zincblende Si0.5Ge0.5 [F-43m], P replacing Si (P_Si), ordered alloy, ground-state structure in each charge state; DD-r²SCAN (remark: the same atoms are lower as another defect; not checked against measurements); ΔV_rel (q = +1, E_F = E_V) -0.8 Å3; relaxation volume of the defect with charge +1, electron chemical potential at the CBM -3.4 Å3; ∂E^f/∂ε_biax, (001) plane, tensile ε > 0, q = +1, E_F = VBM 5 meV/%; strain sensitivity of the charged-state formation energy at the VBM, q = +1, uniaxial tensile stress along [110], signed per unit tensile strain 3 meV/%
C [Fd-3m], substitutional Ga dopant (Ga_C), minimum-energy configuration at every charge state; r2SCAN; ΔV_rel (q = -1, E_F = E_V) 11.0 Å3; relaxation volume of the defect with charge -1, electron chemical potential at the CBM 10.1 Å3; ∂E^f/∂ε_biax, (001) plane, tensile ε > 0, q = -1, E_F = VBM -550 meV/%; strain sensitivity of the charged-state formation energy at the VBM, q = -1, uniaxial tensile stress along [110], signed per unit tensile strain -272 meV/%
InGaZnO4 [P2/m], Cr replacing Ga (Cr_Ga), ordered cation sublattice, most stable configuration taken separately for each charge state; r2SCAN (remark: not checked against measurements); relaxation volume in charge state 0 0.9 Å3
zincblende SiC, complex of a vacant C site and B replacing C (Va_C–B_C), minimum-energy configuration at every charge state; DD-r²SCAN (remark: not checked against measurements); relaxation volume in charge state 0 3.4 Å3; minimum dE_f/dε over defect orientations for biaxial tensile strain in the (001) plane, charge state 0 -145 meV/%; (dE_f/dε_∥)_max over orientations, (001) biaxial strain, tension positive, q = 0 89 meV/%; strain sensitivity of the defect formation energy under [110] uniaxial tensile stress, signed minimum over orientations (q = 0) -82 meV/%; strain sensitivity of the defect formation energy under [110] uniaxial tensile stress, signed maximum over orientations (q = 0) 58 meV/%
monoclinic ZrO2 [P21/c], Ta replacing Zr (Ta_Zr), minimum-energy configuration at every charge state; r2SCAN (remark: not checked against measurements); relaxation volume in charge state 0 -2.4 Å3
TiAl3 [I4/mmm], O interstitial defect (O_i), alternative low-energy configuration, O coordinated to 3 Al and 1 Ti, 1.61 Å from the closest Al site of the defect-free lattice; r2SCAN (remark: rough, from a coarse k-mesh); trace of the relaxation volume tensor 10.0 Å3
TiN, In replacing Ti (In_Ti); PBEsol (remark: not checked against measurements); trace of the relaxation volume tensor 6.9 Å3; strain derivative of the formation energy under tensile biaxial strain in the (001) plane -206 meV/%; slope of defect formation energy vs. axial tensile strain, uniaxial stress in the [100] direction -86 meV/%
Si, complex of a substitutional Zn dopant and a substitutional N dopant (Zn_Si–N_Si), minimum-energy configuration at every charge state; HSE06; relaxation volume in charge state 0 -22.1 Å3; minimum dE_f/dε over defect orientations for biaxial tensile strain in the (001) plane, charge state 0 128 meV/%; (dE_f/dε_∥)_max over orientations, (001) biaxial strain, tension positive, q = 0 192 meV/%; strain sensitivity of the defect formation energy under [110] uniaxial tensile stress, signed minimum over orientations (q = 0) 49 meV/%; strain sensitivity of the defect formation energy under [110] uniaxial tensile stress, signed maximum over orientations (q = 0) 130 meV/%
β-Ga2O3 [C2/m], Na on Ga's site, in its lowest form at each charge; HSE06 (remark: not checked against measurements); relaxation volume in charge state 0 8.8 Å3; strain derivative of the formation energy in charge state 0 under tensile biaxial strain in the (001) plane -124 meV/%; formation energy change per unit tensile strain under [100] uniaxial stress, defect charge 0 29 meV/%
ordered Hf0.5Zr0.5O2 [Pc], complex of a H interstitial defect and W replacing Hf (H_i–W_Hf), ordered alloy, ground-state structure in each charge state; r2SCAN (remark: not checked against measurements); ΔV_rel (q = +1, E_F = E_V) -0.6 Å3; relaxation volume of the defect with charge +1, electron chemical potential at the CBM 1.5 Å3
beta-Si3N4 [P63/m], Al on Si's site next to interstitial H, in its lowest form at each charge; DD-r²SCAN (remark: not checked against measurements); relaxation volume in charge state 0 6.0 Å3; strain derivative of the formation energy in charge state 0 under tensile biaxial strain in the (001) plane -150 meV/%; strain sensitivity of the defect formation energy under [100] uniaxial tensile stress, signed minimum over orientations (q = 0) -57 meV/%; strain sensitivity of the defect formation energy under [100] uniaxial tensile stress, signed maximum over orientations (q = 0) -22 meV/%
Mo, complex of the vacancy and a substitutional vanadium dopant, minimum-energy geometry along the jump path; PBEsol (remark: a rival form or path lies close; this method missed its lab check); trace of the relaxation volume tensor -8.1 Å3
zinc-blende GaAs [F-43m], N on As's site next to a vacancy of As, in its lowest form at each charge; DD-r²SCAN; ΔV_rel (q = +1, E_F = E_V) -35.2 Å3; relaxation volume of the defect with charge +1, electron chemical potential at the CBM -17.1 Å3; (dE_f/dε_∥)_min over orientations, (001) biaxial strain, tension positive, q = +1, E_F = E_VBM 112 meV/%; largest (most positive) strain derivative of the formation energy among defect orientations, (001) biaxial tension, charge state +1, Fermi level at the valence band maximum 264 meV/%; strain derivative of the defect formation energy for uniaxial stress along [110] (tensile strain positive), charge state +1, E_F at the VBM, minimum over defect orientations 27 meV/%; strain coefficient of the formation energy (tension positive) for uniaxial loading along [110] with free lateral relaxation, most positive over orientations, charge +1, Fermi level at E_V 190 meV/%
MoSi2 [I4/mmm], Co on Si's site; r2SCAN; ΔV_rel, 225-site supercell 1.3 Å3; shortest defect–Si distance 2.50 Å; displacement of the Co defect atom from its site center 0.15 Å; Bader charge of the Co defect atom 0.07 e; m_loc(Co defect), sign relative to the total moment of the cell 1.91 Bohr magnetons
alpha-quartz SiO2, Ge interstitial defect (Ge_i), minimum-energy geometry along the jump path; r2SCAN (remark: not checked against measurements); ΔV_rel (q = +2, E_F = E_V) 15.3 Å3; relaxation volume of the defect with charge +2, electron chemical potential at the CBM 45.2 Å3
AlN, As replacing Al (As_Al), minimum-energy configuration at every charge state; HSE06 (remark: not checked against measurements); relaxation volume in charge state 0 7.2 Å3; strain derivative of the formation energy in charge state 0 under tensile biaxial strain in the (001) plane -8 meV/%; formation energy change per unit tensile strain under [100] uniaxial stress, defect charge 0 -3 meV/%